Calculated properties

## otherwise Br-terminated Si(001)-(2×1), reaction PH3(g) → PH2* + H* (dissociative adsorption) at the two atoms of one dimer (bare Si and bare Si), 2.36 nm² cell
transition-state theory on HSE06-D3(BJ)//r2SCAN+rVV10 with a CCSD(T) cluster correction results
remark: r2SCAN+rVV10 missed its lab check on barriers
log10 r (r in s⁻¹ per free site), from the gas phase at 1 Torr and 800 °C: 4.6
log10 r (r in s⁻¹ per free site), from the gas phase at 1 Torr and 1000 °C: 4.3
log10 k_ads→TS (k in s⁻¹) at 400 °C: 6.6
log10 k_ads→TS (k in s⁻¹) at 600 °C: 8.0
log10 k_ads→TS (k in s⁻¹) at 800 °C: 8.9
log10 k_ads→TS (k in s⁻¹) at 1000 °C: 9.5

## amorphous SiO2 surface with a coverage of 4.1 OH/nm², etch step (*O)Si(OH)3 + H2O(g) → *OH + Si(OH)4(g) (H2O breaking the last Si-O back bond, with a neighbouring group of the surface as the proton's relay; once the site has reacted with 2 H2O), at the Si that starts bonded to O at 1.62, O at 1.63, O at 1.63 and O at 1.63 Å, whose 1.63 Å bond breaks, 1.45 nm² cell
transition-state theory on HSE06-D3(BJ)//r2SCAN+rVV10 results
remark: r2SCAN+rVV10 missed its lab check on barriers; one patch of a glass that a learned potential made; one site of one small amorphous model; the surface is metastable, as it has a lower form
log₁₀ of the barrier-crossing rate (s⁻¹ per free site) from the gas phase at 250 °C and 1 Torr: -9.3
log₁₀ of the barrier-crossing rate (s⁻¹ per free site) from the gas phase at 600 °C and 1 Torr: -5.4
log10 of the elementary-step rate constant in s⁻¹ from the adsorbed state at T = 25 °C: -16.6
log10 of the elementary-step rate constant in s⁻¹ from the adsorbed state at T = 250 °C: -4.8
log10 of the elementary-step rate constant in s⁻¹ from the adsorbed state at T = 600 °C: 1.3

## Si0.5Ge0.5(100)-(2×1):H (one H per dimer atom), etch step (*Ge)Si(OH)3 + H2O(g) → *GeH + Si(OH)4(g) (H2O breaking the last Si-Ge back bond; once the site has reacted with 2 H2O), at the Si that starts bonded to O at 1.63, O at 1.64, O at 1.64 and Ge at 2.39 Å, whose 2.39 Å bond breaks, 1.22 nm² cell
transition-state theory on RPBE//r2SCAN+rVV10 results
remark: r2SCAN+rVV10 missed its lab check on barriers; one random arrangement of the alloy
log₁₀ of the barrier-crossing rate (s⁻¹ per free site) from the gas phase at 25 °C and 1 Torr: -16.6
log₁₀ of the barrier-crossing rate (s⁻¹ per free site) from the gas phase at 250 °C and 1 Torr: -8.8
log₁₀ of the barrier-crossing rate (s⁻¹ per free site) from the gas phase at 600 °C and 1 Torr: -4.6

## otherwise H-terminated Ge(001)-(2×1), reaction SiH4(g) → SiH3* + H* (dissociative adsorption) at the two atoms of one dimer (bare Ge and bare Ge), 2.56 nm² cell
transition-state theory on rev-vdW-DF2//r2SCAN+rVV10 results
remark: r2SCAN+rVV10 missed its lab check on barriers
log10 r (r in s⁻¹ per free site), from the gas phase at 1 Torr and 300 °C: -0.5
log10 r (r in s⁻¹ per free site), from the gas phase at 1 Torr and 400 °C: 0.1
log10 r (r in s⁻¹ per free site), from the gas phase at 1 Torr and 500 °C: 0.5
log10 k_ads→TS (k in s⁻¹) at 300 °C: 6.6
log10 k_ads→TS (k in s⁻¹) at 400 °C: 7.4
log10 k_ads→TS (k in s⁻¹) at 500 °C: 8.0